Simulation summary

## TS of the Ga(CH2)(CH3)2 + OH abstraction channel in the gas-phase reaction of O atoms with Ga(CH3)3, S = 1 pathway
ωB97X-D3(BJ) results
Nα − Nβ on the first reactant fragment: 1.39